Computed values

Ga6NAs4Sb [Cm] by r²SCAN → lattice constant a 14.71 angstrom, b-axis lattice constant 3.909 angstrom, cell length c 9.325 angstrom
Ni3Ag3Sn2 [Pmm2], neutral Sn vacancy (site 2 of 2), 32-atom cell by HSE → average DOS within approximately ±0.4 eV of the Fermi level 0.400 states/eV per atom